Q: What does r²SCAN give for monoclinic Ta3Nb2Se4 [No. 8]?
A: The energy of formation is -0.6 eV per atom.

Task: estimate the HSE06+D3 result for a two-dimensional crystal of trigonal La2SnI2 [No. 164] (2L).
Answer: cleavage energy 0.1 J/m²

Task: estimate the r²SCAN+D3(BJ) result for a boron-on-tin substitution (B_{Sn}) in stannite Cu2HgSnSe4 (1/4 substitution) (remark: doubtful: it includes the strain energy of another functional's geometry).
Answer: substitution energy 1.3 eV

Q: What does r²SCAN give for a gold-on-cobalt substitution (Au_{Co}) in tetragonal TaCoCuAl [No. 99] (1/8 substitution)?
A: The density of states within about 0.4 eV of the Fermi level is 0.598 states/eV per atom.

Task: estimate the r²SCAN+D3(BJ) result for a two-dimensional crystal of rhombohedral CdSnSeTe [No. 160] (1-layer).
Answer: energy of formation -0.2 eV per atom

Q: What does PBEsol give for tetragonal BeZnGe2As4 [No. 121]?
A: The shear modulus (Hill average) is 45.16 GPa, the Young's modulus (Hill average) is 112.1 GPa, the elastic constant C11 is 116.5 GPa, the elastic constant C12 is 49.00 GPa, the elastic constant C13 is 51.41 GPa and the elastic constant C33 is 112.4 GPa.

Task: estimate the PBEsol+DMFT result for tetragonal Ni8Si [No. 139].
Answer: largest lasting moment of a d shell in the paramagnet 0.195 μB and largest instantaneous moment of a d shell 1.025 μB

Task: estimate the r²SCAN+D3(BJ) result for hexagonal CaPt3Cu2 [No. 191].
Answer: density of states within about 0.4 eV of the Fermi level 0.538 states/eV per atom

Q: What does PBEsol give for orthorhombic Zr3AlO [No. 63]?
A: The density of states within about 0.4 eV of the Fermi level is 0.608 states/eV per atom, the shear modulus (Hill average) is 74.16 GPa, the Young's modulus (Hill average) is 190.4 GPa, the Poisson's ratio (Hill average) is 0.284, the longitudinal speed of sound in a polycrystal is 6.271 km/s and the transverse speed of sound in a polycrystal is 3.447 km/s.

Q: What does LDA give for a zinc-on-gallium substitution (Zn_{Ga}) in rhombohedral NiGaF6 [No. 148] (1/4 substitution) (remark: doubtful: it includes the strain energy of another functional's geometry)?
A: The substitution energy is 2.2 eV.

Task: estimate the PBEsol result for orthorhombic YAgTiS4 [No. 74].
Answer: volume 21 Å³ per atom

Task: estimate the r²SCAN result for the (100) face of monoclinic Sr2SiO4 (strontium orthosilicate) [No. 11] (10.4 Å slab).
Answer: electron affinity 1.8 eV

Task: estimate the HSE06 result for hexagonal Sc6FeSe2(10-10) surface [No. 189] (6.3 Å slab) (remark: doubtful: it includes the strain energy of another functional's geometry).
Answer: surface energy 0.6 J/m²

Q: What does r²SCAN give for tetragonal Fe2CoB2(101) surface [No. 127] (6.3 Å slab) (remark: doubtful)?
A: The surface energy is 3.0 J/m².

Q: What does PBEsol give for orthorhombic BaAsF(100) surface [No. 63] (8.9 Å slab) (remark: doubtful)?
A: The density of states within about 0.2 eV of the Fermi level is 0.271 states/eV per atom.

Q: What does HSE06 give for a tungsten-on-titanium substitution (W_{Ti}) in D019 Ti3In (1/18 substitution)?
A: The density of states within about 0.4 eV of the Fermi level is 0.651 states/eV per atom.

Q: What does HSE06 give for a slab model of the (001) surface of CaZnSn (thickness: approx. 8 Å, indexing: ordered cell, substitution: Cd for outermost Ca)?
A: The work function is 3.8 eV.

Q: What does LDA give for a lithium-on-germanium substitution (Li_{Ge}) (site 2 of 4) in monoclinic Sn3Ge4S3Se4 [No. 8] (1/12 substitution) (remark: doubtful: it includes the strain energy of another functional's geometry)?
A: The substitution energy is -1.6 eV.

Task: estimate the r²SCAN result for a neutral gold-on-zirconium antisite defect (Au_{Zr}) in tetragonal ZrRuAu2 [No. 123] (supercell size: 32 atoms, reference: pure elements).
Answer: defect formation energy 3.2 eV

Task: estimate the HSE06 result for Ba2AgCuO4 [P4/mmm].
Answer: theoretical band gap 0.0 eV

Q: What does r²SCAN give for a neutral nitrogen vacancy (V_{N}) (site 2 of 4) in monoclinic Ga2AlN2As [No. 6] (supercell size: 24 atoms, reference: pure elements)?
A: The defect formation energy is 2.3 eV.

Task: estimate the HSE06 result for an aluminum-on-indium substitution (Al_{In}) in tetragonal InBi (indium bismuthide) [No. 129] (1/16 substitution).
Answer: density of states within about 0.4 eV of the Fermi level 0.280 states/eV per atom

Q: What does SevenNet-0 (machine-learned potential) give for a neutral oxygen vacancy (V_{O}) (site 5 of 8) in monoclinic ordered Hf0.25Ti0.75O2 [No. 8] (supercell size: 36 atoms, reference: pure elements)?
A: The defect formation energy is 5.4 eV.

Q: What does MACE-MPA-0 (machine-learned potential) give for SrRhO4 [C2/c]?
A: The shear modulus (Hill average) is 19.39 GPa, the Young's modulus (Hill average) is 52.84 GPa, the highest zone-centre vibration of the computed cell is 616.2 cm⁻¹, the Poisson's ratio (Hill average) is 0.362, the longitudinal speed of sound in a polycrystal is 4.430 km/s and the transverse speed of sound in a polycrystal is 2.058 km/s.